First-principles data

## V_O in TiN(001)/m-HfO2(010)/TiN(001) with 7.5 additional O/nm², 2.1 Å from the outermost atomic plane of the electrode at interface 2, coordinated by 2 Hf and 1 Ti, 9.4×10¹³ cm⁻²
DFT-HSE06 results
remark: one site in one model; includes a wider rearrangement of the stack; not checked against measurements
defect formation energy for electrons exchanged with the electrode Fermi level, with respect to O2 molecules: 2.59 eV
electrode scavenging energy for this O, substituting an interior N that is pushed to or towards the interface, negative if favorable: 2.02 eV
oxygen scavenging energy of this site, with the O filling an existing N vacancy of the electrode (negative = favorable): -2.15 eV
interface segregation energy of O from this site, nearer interface (negative if favourable): 0.33 eV

## hydrogen interstitial in an amorphous HfO2 capacitor stack with W(110) electrodes, 1.6 Å from the outermost atomic plane of the electrode at interface 1, 8.8×10¹³ cm⁻²
DFT-PBEsol results
remark: one site in one model; not checked against measurements
defect formation energy for electrons exchanged with the electrode Fermi level, with respect to H2 molecules: -0.81 eV

## La_Zr in a stack of (010)-oriented m-ZrO2 between (001)-oriented TiN electrodes, N = 9.2×10¹³ cm⁻², m-ZrO2 site coordinated to 7 O, 10.7 Å from the electrode's outermost plane at interface 2
DFT-HSE06 results
remark: one site in one model; includes a wider rearrangement of the stack; a hybrid's energy for a metal is a doubtful reference; not checked against measurements
formation energy at the electrode Fermi level, referenced to dhcp La and hcp Zr: 0.24 eV

## N_O in a-Al2O3 between molybdenum electrodes with (110) surfaces, 1.1 Å from the outermost atomic plane of the electrode at interface 1, coordinated by 1 Al and 3 Mo, 8.9×10¹³ cm⁻²
DFT-PBEsol results
remark: one site in one model; not checked against measurements
defect formation energy, E_F set by the metal electrode, μ from the total energies of the N2 and O2 molecules: 2.29 eV

## O replacing N in the TaN(001) / a-HfO2 / TaN(001) stack with 4.8 O atoms per nm² in excess, electrode side of interface 1, 4.4 Å from the interface, 6 Ta neighbours, 8.0×10¹³ /cm²
DFT-r2SCAN results
remark: one site in one model; not checked against measurements
defect formation energy, E_F set by the metal electrode, μ from the total energies of the O2 and N2 molecules: -1.15 eV

## interstitial oxygen in an amorphous HfO2 stack between Ti3AlC(001) electrodes, distance 9.1 Å to the electrode's outermost atomic plane, interface 1, in the a-HfO2 layer, 7.2×10¹³ cm⁻²
DFT-r2SCAN results
remark: one site in one model; includes a wider rearrangement of the stack; a lone defect's would differ; far spins add noise; only one void was searched; not checked against measurements
defect formation energy for electrons exchanged with the electrode Fermi level, with respect to O2 molecules: -4.82 eV

## Cl_O in orthorhombic Hf0.5Zr0.5O2 between TiN(111) electrodes with 5.6 extra O per nm², 1.5 Å from the outermost atomic plane of the electrode at interface 1, coordinated by 2 Hf and 3 Ti, 6.3×10¹³ cm⁻²
DFT-HSE06 results
remark: one site in one model; run without spin; not checked against measurements
defect formation energy, E_F set by the metal electrode, μ from the total energies of the Cl2 and O2 molecules: 5.29 eV

## O vacancy in a stack of amorphous HfO2 and amorphous SiO2 between TiN(001) electrodes with 1.7 more O per nm², 9.1 Å from the electrode's outer plane at interface 1 (with the amorphous HfO2) and 3.2 Å from the boundary between the oxides, in the amorphous HfO2, at a site bonded to 4 Hf, 8.6×10¹³ per cm²
LAK results
remark: one site in one model; includes a wider rearrangement of the stack; not checked against measurements
defect formation energy for electrons exchanged with the electrode Fermi level, with respect to O2 molecules: 5.38 eV
ΔE_scav for O from this site to an interstitial position in the bulk-like part of the electrode (< 0 favourable): 7.11 eV
oxygen scavenging energy of this site, with the O filling an existing N vacancy of the electrode (negative = favorable): 0.89 eV
interface segregation energy of O from this site, nearer interface (negative if favourable): 0.37 eV